{"compound": "silicon carbide", "space_group": "P6₃mc", "system": "4H polytype, in shear on (11-22) along [-1-123], other stresses relaxed", "method": "DFT-r2SCAN", "d(Si–C) of the most stretched bond at shear strain γ = 34.1% [angstrom]": 2.015}